Simulation summary

Q: What does r2SCAN+U+rVV10 give for BiCl₆MnNa (space group P3̄1c, No. 163)?
A: The net magnetic moment μ is 0.0 μ_B/atom.

Q: What does r²SCAN give for MnNb₈ (space group I4/mmm, No. 139)?
A: The net magnetic moment μ is 0.2 μ_B/atom.

Task: estimate the r²SCAN result for MnPd₁₄Pt (space group Amm2, No. 38).
Answer: net magnetic moment μ 0.6 μ_B/atom

Task: estimate the r2SCAN+U result for F₆FeInNa (space group P4₂nm, No. 102).
Answer: net magnetic moment μ 0.0 μ_B/atom

Task: estimate the r2SCAN+U+rVV10 result for BCl₆Cu₂ (space group Ibam, No. 72).
Answer: net magnetic moment μ 0.0 μ_B/atom

Q: What does r2SCAN+rVV10 give for Ba2NiUS5 (space group Cmc21)?
A: The net magnetic moment μ is 0.0 μ_B/atom.

Task: estimate the r2SCAN+rVV10 result for Br₄Cl₂Cs₂Np (space group C2/m, No. 12).
Answer: net magnetic moment μ 0.0 μ_B/atom

Q: What does r²SCAN give for BiF₈NaPd₂ (space group I422, No. 97)?
A: The net magnetic moment μ is 0.0 μ_B/atom.

Task: estimate the r²SCAN result for Ba₂GdNpO₆ (space group Fm3̄m, No. 225).
Answer: net magnetic moment μ 0.0 μ_B/atom

Task: estimate the r²SCAN result for Li₄O₆RhZr (space group C2, No. 5).
Answer: net magnetic moment μ 0.1 μ_B/atom

Task: estimate the r²SCAN result for Fe₂Ge₂Mn₂TaV (space group P4̄m2, No. 115).
Answer: net magnetic moment μ 1.0 μ_B/atom

Task: estimate the r2SCAN+rVV10 result for Cs₂S₆SbU (space group R3̄m, No. 166).
Answer: net magnetic moment μ 0.0 μ_B/atom

Task: estimate the r²SCAN result for B₂Fe₂Y (space group P1̄, No. 2).
Answer: net magnetic moment μ 0.0 μ_B/atom

Task: estimate the r²SCAN result for Ga₃IrTi₂ (space group P6₃/mmc, No. 194).
Answer: net magnetic moment μ 0.0 μ_B/atom

Q: What does r²SCAN give for AmGd₃O₁₄Zr₄ (space group R3̄m, No. 166)?
A: The net magnetic moment μ is 0.7 μ_B/atom.

Q: What does r2SCAN+U give for CuEuLaO₄ (space group I4mm, No. 107)?
A: The net magnetic moment μ is 0.0 μ_B/atom.